Simulation summary

TaAlLa₂O₇ [Cmmm, #65] / RPBE (remark: doubtful: it includes the strain energy of another functional's geometry) / formation energy: -2.6 eV/atom
ZrSSe, 2D slab / GFN1-xTB (tight binding) / mean electron effective mass: 1.09 m_e